DFT results

Task: estimate the r²SCAN-D4/SMD//B3LYP-D4 result for Si-C scission in Si(OH)2F-CH2SiH3 by 2HF in water (SiC or SiCO cluster model) (3 further explicit waters, etchant at 1 mol/L, its parts already together, an alternative to the lowest path found, associative path) (remark: this method missed its lab check).
Answer: Gibbs free energy barrier at 25 °C (largest rise from the reactants or any preceding minimum) 134.3 kJ mol⁻¹

Task: estimate the DFT (r2SCAN) result for a self-supporting film (orientation (112), thickness 2.97 nm) of titanium trialuminide (Al3Ti) (space group I4/mmm) (D022 structure, 13 atomic layers, 300 K, current along [11-1], by projection on atomic spheres) (remark: magnetic here, unlike the bulk, perhaps spuriously; functionals differ widely on its moments).
Answer: relative contribution of atomic layer 7 from the top (aluminum and titanium) to the ballistic conductance 7.4 %, relative contribution of atomic layer 8 from the top (aluminum and titanium) to the ballistic conductance 7.7 %, relative contribution of atomic layer 9 from the top (aluminum and titanium) to the ballistic conductance 7.6 %, relative contribution of atomic layer 10 from the top (aluminum and titanium) to the ballistic conductance 7.0 %, relative contribution of atomic layer 11 from the top (aluminum and titanium) to the ballistic conductance 6.8 % and relative contribution of atomic layer 12 from the top (aluminum and titanium) to the ballistic conductance 7.1 %

Q: What does DFT (r2SCAN) give for a substitutional P impurity at the Si site next to a substitutional La impurity at the Zr site in zircon-type ZrSiO4 (in its lowest form at each charge) (remark: not checked against measurements)?
A: The lowest principal value of the defect elastic dipole, q = -2, Fermi energy at the valence-band maximum (expansion positive) is 27.6 eV, the second-largest principal value of the elastic dipole tensor Pij at q = -2 with the Fermi level at the valence band edge (positive sign for expansion) is 31.2 eV and the maximum eigenvalue of the elastic dipole tensor Pij for q = -2 and EF = E_VBM (positive = expansive) is 40.7 eV.

Q: What does r²SCAN with HSE06 band edges give for a substitutional Gd impurity at the Zr site in tetragonal zirconium(IV) oxide (remark: the host's gap may be too narrow; the carriers probably lie mostly on the host's atoms; this method missed its lab check; 4f levels left out)?
A: The charge-state transition level (+/-) referenced to the VBM is 1.36 eV and the charge-state transition level (+/-) under the CBM is 4.35 eV.

Q: What does DFT (LDA) give for vacancy-compensated Lu-doped Pca2₁ Hf0.5Zr0.5O2, Lu on 6.25% of cation sites and vacancies on 1.56% of O sites ((111) film at 0% biaxial strain, one quasi-random Hf15Zr15Lu2O63 cell, uniform polarization reversal with the polar and spacer layers swapping roles) (remark: not checked against measurements)?
A: The polarization reversal barrier is 45.2 meV per formula unit, the total energy change on polarization reversal with the dopant configuration frozen is 15.5 meV per formula unit and the spontaneous polarization Ps (half the switched charge along c) is 51.9 μC cm⁻².

Task: estimate the HSE06-D3(BJ)//r²SCAN+rVV10 result for the reaction O-InMe2* + O → O-InOMe* + Me (ligand's substitution by a radical; following O-H* + InMe3 → O-InMe2* + CH4; the grafted In is bonded to one O and one OH of the surface) on hydroxylated In2O3 (bixbyite) (111), 3.4 bridging OH/nm^2 (1.78 nm² cell) (remark: not checked against measurements; no saddle was found).
Answer: overall energy barrier including desorption (largest rise from any state to a later one) 0.30 eV

Task: estimate the DFT (PBEsol) result for the band of the symmetric C-H stretch of CH3 bonded to N (2 modes per cell) at the reacting site after the step SiMe3(NMe2) → SiMe3* + NMe2* on GaAs(110) (bare) (1.4 nm² cell) (remark: not checked against measurements; the product may have lower forms; rough, from few k-points).
Answer: sum of the two in-plane components of the infrared intensity per cell 450 km/mol

Task: estimate the rev-vdW-DF2 result for the reaction Al(iPr-amd)I2* → AlI2* + iPr-amd* on Al-terminated Ni2Al3(10-11) (iPr-amd: N,N'-diisopropylacetamidinate) (remark: this method missed its lab check; the barrier may be far too high, as the path may not begin at the reactant's lowest pose; only an estimate, as no saddle converged).
Answer: forward barrier Ea,fwd, referenced to the adsorbed reactant 1.00 eV and transition-state energy referenced to the vapor-phase reactant -1.17 eV

Q: What does LC-ωPBE-D3(BJ)/SMD//B3LYP-D4 give for Ti–O bond cleavage in TiF3-OTi(OH)3 (a cluster model of TiO2) by H3PO4 in aqueous solution (3 further explicit waters, etchant at 1 mol/L, a path on which the metal first binds the new group) (remark: this method missed its lab check; includes the metal's uptake of water; the metal may hold too few waters; forms with a further bridge, which can be much lower, were left out)?
A: The relative free energy of the product complex (PC) at 25 °C, with the sum of the isolated reactants set to zero is -25.3 kJ mol⁻¹.

Task: estimate the DFT (PBEsol) result for NbOI2-structured NbOI2 in the monolayer limit (at -1% biaxial strain, in a form with no polar shift, on the polar form's lattice) (remark: not checked against measurements; it has no polar well).
Answer: energy relative to the polar phase 0.0 meV per 8-atom cell

Q: What does HSE06-D3(BJ)//r²SCAN+rVV10 give for the reaction O-Ga(NMe2)2* + H → O-Ga(NMe2)(NMeCH2)* + H2 (hydrogen abstraction by a radical; following O-H* + Ga(NMe2)3 → O-Ga(NMe2)2* + HNMe2; the grafted Ga is bonded to one O and one OH of the surface) on α-cristobalite SiO2(101) with 4.9 single silanols per nm² (1.63 nm² cell) (remark: not checked against measurements; includes a rearrangement after desorption)?
A: The product desorption energy is -0.07 eV.

Task: estimate the r²SCAN+rVV10 on r²SCAN geometries result for an extra Zn in BPSG doped at 3 B and 2 P per 14 Si (charge 0, mean over cells) (remark: not checked against measurements; the glass is a bond-switching model).
Answer: migration barrier over 10 Å from the lowest-energy site 2.08 eV

Task: estimate the PBE0-D3(BJ)//ωB97X-D3(BJ) result for the gas-phase ion-pair formation e⁻ + VCp(OH) → V(OH)⁺ + Cp⁻ + e⁻ (remark: not checked against measurements).
Answer: minimum energy thermochemically required for the reaction at 0 K 9.63 eV

Q: What does r²SCAN with half a core hole give for an O atom (of a hydroxyl; neighbours Zn at 2.01 Å (which has 4 O), Zn at 2.09 Å (4 O), Zn at 2.18 Å (4 O); H at 0.969 Å; 0.97 Å from the defect) at interstitial H (charge +1; as a hydroxyl; nearest metals Zn at 2.6 Å, Zn at 2.7 Å, Zn at 2.8 Å, Zn at 3.0 Å and Zn at 3.0 Å) in amorphous GaZnO_x (Ga/Zn = 1/5) (1 eV broadening, energy scale calibrated to ZnO's measured peak) (remark: not checked against measurements; a learned potential made the glass; includes a lasting rearrangement of the glass)?
A: The absolute height of the 1st of 2 peaks in the oxygen K-edge absorption spectrum is 1.44 Mb and the oxygen K-edge photoabsorption cross section at peak 2 of 2 is 0.53 Mb.

Task: estimate the ωB97X-D3(BJ) result for the gas-phase addition of CH3OH to Mo((CH3)3CN)2(N(CH3)2)2 giving Mo((CH3)3CNH)((CH3)3CN)(N(CH3)2)2(CH3O).
Answer: Mo Hirshfeld charge (product) 0.82 e

Task: estimate the r²SCAN+rVV10 result for a slab model of the antipolar orthorhombic Pbca HfO2 (010) surface (free-standing, 6 cation layers) (indexed on a 10.0 × 5.2 × 5.0 Å cell, with 2 × (O replaced by NH) on each face per 50 Å² cell) (remark: not checked against measurements).
Answer: cation sublattice layer spacing L1–L2 (L1 at the surface, both faces averaged) 2.442 Å, cation sublattice layer spacing L2–L3 (L1 at the surface, both faces averaged) 2.624 Å and cation sublattice layer spacing L3–L4 (L1 at the surface, both faces averaged) 2.612 Å

Task: estimate the ωB97X-D3(BJ) result for the gas-phase oxidative addition RhCp(CO) + SiHCl3 → RhH(SiCl3)Cp(CO).
Answer: Rh Hirshfeld charge (product) 0.24 e

Task: estimate the DFT (r2SCAN) result for P on Se's site next to a vacancy of W in 2H-WSe2 (space group P63/mmc) (2H polytype, at the measured lattice, charge -2, C1 but nearly Cs symmetry, local vibrational mode: the highest of 2) (remark: the ground state's spin is unsure; may depend on the cell's size and k-points).
Answer: harmonic frequency ω 399 cm-1

Task: estimate the r²SCAN+rVV10//rev-vdW-DF2 result for the reaction CH3OH* → CH3O* + H* on Ru(10-15) precovered with 2.4 Me-amd per nm² (1.69 nm² cell, Me-amd: N,N'-dimethylacetamidinate) (remark: not checked against measurements).
Answer: reaction energy for separately adsorbed reactants and products -0.71 eV

Q: What does DD-PBE0 on HSE06 geometries give for a substitutional Ga impurity at the Sn site next to a substitutional F impurity at the O site in rutile tin(IV) oxide (space group P4_2/mnm) (charge +1, spin 1/2, about Cs symmetry, nucleus: Sn with 6 O at 2.05 to 2.09 Å, 4.86 Å from the atom with the most spin, mean of 2 alike) (remark: the isotropic part lacks core polarization)?
A: The Fermi contact term of the ¹¹⁹Sn hyperfine interaction is 11.9 MHz and the anisotropic ¹¹⁹Sn hyperfine coupling constant b (A∥ = a + 2b) is -0.64 MHz.

Task: estimate the DFT (r2SCAN) result for interstitial iron close to the interface of SiO2 with the (001) face of silicon (model 2) (1.5 Å into the Si from interface 1, bonded to 4 O at charge +2, bonded to 6 Si at charge -2, Fermi level at the VBM of Si, against bcc Fe) (remark: one site in one model; includes a wider rearrangement of the stack; its rebonding leaves an atom further out short of a bond; the defect moves or rebonds away from this site; not checked against measurements).
Answer: formation energy of the -2 charge state 4.64 eV

Q: What does DFT (r2SCAN) give for an O atom (bonded to 3 Ga; 3.02 Å from the defect) (the lower in shift of 2 such) at an O vacancy with one H 2.0 Å away (charge -1; as H on metal; the missing O was bonded to 3 Ga; the metals nearest to the vacant site are Ga at 1.2 Å, Ga at 1.5 Å, Ga at 2.9 Å, Ga at 3.3 Å and Ga at 3.5 Å) in amorphous GaZnO_x (Ga/Zn = 5/1) (remark: not checked against measurements; a learned potential made the glass; metals trap two of the electrons; includes a lasting rearrangement of the glass; without the cell's charged background, about 0.2 eV higher per unit of positive charge; with the core hole its sign may differ)?
A: The initial-state O 1s core-level shift (CLS) from the mean O binding energy in the defect-free film is 0.10 eV and the initial-state O 1s core-level shift (CLS) from the same atom's binding energy in the pristine structure is -0.13 eV.

Task: estimate the DFT (r2SCAN) result for an ordered alloy with Si substituting for 1 of 16 W atoms in wolfram (W) (space group Im-3m) (neutral W15Si cell of symmetry Pm-3m, in tension along [100], other stresses relaxed).
Answer: elastic strain energy per atom under a tensile strain of 1% 1.9 meV/atom, elastic strain energy per atom under a tensile strain of 2.5% 11.3 meV/atom, elastic strain energy per atom under a tensile strain of 5% 42.2 meV/atom, elastic strain energy per atom under a tensile strain of 7.5% 87.7 meV/atom, elastic strain energy per atom under a tensile strain of 10% 142.2 meV/atom and elastic strain energy per atom under a tensile strain of 12.5% 200.5 meV/atom

Q: What does DFT (r2SCAN) give for an O atom (bonded to 3 Ga; 2.85 Å from the defect) at interstitial H (charge -1; as H on metal; nearest metals Ga at 1.6 Å, Ga at 2.1 Å, In at 3.1 Å, Ga at 3.3 Å and Ga at 3.4 Å) in amorphous mixed oxide of indium, gallium and zinc in the atomic proportions 1:4:1 (remark: not checked against measurements; a learned potential made the glass; usually not the lowest form at this charge; includes a lasting rearrangement of the glass; without the cell's charged background, about 0.2 eV higher per unit of positive charge; with the core hole its sign may differ)?
A: The initial-state O 1s core-level shift (CLS) from the mean O binding energy in the defect-free film is 0.00 eV and the initial-state O 1s core-level shift (CLS) from the same atom's binding energy in the pristine structure is 0.01 eV.

Task: estimate the PBEsol on HSE06 geometries result for interstitial H next to a vacancy on the Ga sublattice in zinc-blende gallium monophosphide (charge -1, spin 1/2, about Cs symmetry, nucleus: P with 3 Ga at 2.35 to 2.36 Å, with the most spin) (remark: the isotropic part lacks core polarization; in a test radical the isotropic part was over 25% off the all-electron value).
Answer: isotropic component of the phosphorus-31 hyperfine tensor 291 MHz and dipolar ³¹P hyperfine coupling T (A∥ = A_iso + 2T) 144 MHz

Task: estimate the r²SCAN ΔSCF on r²SCAN+rVV10 geometries result for a surface O atom (bonded to H and Ta, and to Al of the adsorbate; 2.2 Å below the adsorbate-free surface's top heavy atom) beside the adsorbed product of the step O-AlEt2* + H2O → O-AlEt(OH)* + C2H6 (earlier: AlEt3 monomer binds at O-H and loses Et as C2H6) on OH-terminated amorphous Ta2O5 (4.7 OH nm⁻²) (coverage 0.79 per nm²) (remark: its lab check passed, but had no case like this; one small patch, and a learned potential made the glass; the surface is metastable, as it has a lower form; the product may have lower forms).
Answer: O 1s core-level binding energy (CLBE, from the surface's pre-adsorption vacuum level, aligned to one measured peak) 536.64 eV, ΔBE(O 1s) vs. the substrate peak 1.41 eV, initial-state term of ΔEB(O 1s) relative to the substrate line 0.06 eV and O 1s XPS shift due to final-state effects, measured from the substrate's own peak 1.35 eV

Q: What does HSE06 ΔSCF on r²SCAN geometries give for an O atom (neighbours Ga at 1.85 Å (which has 4 O), Zn at 2.02 Å (4 O), Zn at 2.07 Å (4 O), Zn at 2.15 Å (5 O)) in amorphous GaZnO_x (Ga/Zn = 1/2) (defect-free, quenched sample 3) (remark: not checked against measurements; a learned potential made the glass)?
A: The O 1s core-level shift (CLS) from the mean O binding energy in the pristine film is 0.11 eV.

Q: What does rev-vdW-DF2 give for the reaction RuH(PF3)2* → RuH(PF3)* + PF3* on the Ru/Si termination of CsCl-type RuSi(110) precovered by Si at 12.3 per nm² (0.97 nm² cell) (remark: the surface itself rearranges)?
A: The length of the breaking Ru-P bond in the transition state is 3.13 Å, the modulus of the imaginary harmonic frequency of the transition structure on a rigid slab is 54 cm-1, the Bader charge on the adsorbate in the transition state (net) is -0.91 e and the ΔE_ZPE‡ for the forward reaction is -0.03 eV.

Task: estimate the HSE06 on r²SCAN+rVV10 geometries result for a substrate-free Hf0.5Zr0.5O2 film 6 cation layers thick, cut parallel to the (110) plane of the tetragonal P42/nmc crystal (indexed on a 3.6 × 3.6 × 5.2 Å cell, Hf and Zr in alternate planes, with 1 NH3 taken up on each face per 26 Å² cell) (remark: not checked against measurements; the bare film is only metastable; it may have no barrier to the lower form; sensitive to the arrangement of H; only metastable).
Answer: ionisation potential shift relative to the clean slab (measured from the bulk valence band maximum, averaged over the two faces) -1.48 eV

Task: estimate the HSE06 on r²SCAN geometries result for an O atom (bonded to 1 In and 2 Ga; to 1 In and 1 Ga without the defect; 2.79 Å from the defect) at an O vacancy (charge +2; the missing O was bonded to 4 Ga; nearest metals Ga at 2.2 Å, Ga at 2.3 Å, Ga at 3.1 Å, Ga at 3.1 Å and Ga at 3.1 Å) in amorphous InGaO_x (In/Ga = 1/5) (remark: such values missed their lab check; a learned potential made the glass; includes a lasting rearrangement of the glass).
Answer: nuclear quadrupole coupling constant C_Q of ¹⁷O 6.84 MHz

Task: estimate the hybrid DFT (HSE06) result for Si on La's site next to a vacancy of O in hexagonal La2O3 (space group P-3m1) (charge +2, spin 1/2, on the O site with 6 La at a mean 2.73 Å, about Cs symmetry, nucleus: Si with 4 O at 1.65 to 1.68 Å, part of the defect, 6.0 Å from the atom with the most spin) (remark: the isotropic part lacks core polarization).
Answer: isotropic HFCC of ²⁹Si 1.06 MHz and ²⁹Si anisotropic hyperfine parameter b (with A∥ = a + 2b) -0.21 MHz

Task: estimate the r²SCAN+rVV10 result for the band of the O-H stretch of OH bonded to two Zn (one mode per cell) at the reacting site after the step O-H* + O-SiH2(NEt2)* → (O)2SiH2* + HNEt2 (earlier: SiH2(NEt2)2 binds at O-H and loses NEt2 as HNEt2) on a-InGaZnO4 (6.9 OH/nm²) (1.2 nm² cell) (remark: not checked against measurements; one small patch, and a learned potential made the glass; the product may have lower forms).
Answer: IIR per cell (E ⊥ surface) 26 km/mol